Crystal & Symmetry & Functional & Remark & ΔE relative to the NiAs-type structure [meV per atom] \\
\hline
NbS & I41md & rSCAN & doubtful: it includes the strain energy of another functional's geometry & -5.20 \\